NH3OF4 [P1, no. 1] was studied in r²SCAN+rVV10, where its formation energy from the elements equals -1.30 eV atom⁻¹.
Within r2SCAN meta-GGA, Li5N2H2Br [I4/mmm, no. 139] is found to have a formation energy from the elements of -0.77 eV atom⁻¹.